r2SCAN meta-GGA predicts that vacancy-mediated migration of Y in titanium trialuminide (TiAl3) (space group I4/mmm) (Al sublattice, paired with V_Al, rich limits at the elemental references or the onset of spontaneous vacancy formation, other compounds not considered) (remark: this method missed its lab check; diffusion in real samples may be far faster) has a Q with thermal equilibrium vacancies (Ti-rich limit) of 3.11 eV and a Q with thermal equilibrium vacancies (Al-rich limit) of 3.69 eV.
r2SCAN meta-GGA gives an In atom (bonded to 5 O and 1 H; to 6 O without the defect; 2.04 Å from the defect) at an O vacancy holding one H (charge +1; as H on metal; the missing O was bonded to 4 In; nearest metals In at 2.1 Å, In at 2.2 Å, In at 2.6 Å, In at 2.6 Å and In at 3.7 Å) in amorphous In-Ga-Zn oxide (In:Ga:Zn = 3:1:1) (remark: such values missed their lab check, which had only other elements; a learned potential made the glass) a ¹¹⁵In nuclear quadrupole coupling constant (C_Q) of 156 MHz and an EFG asymmetry parameter η of 0.14.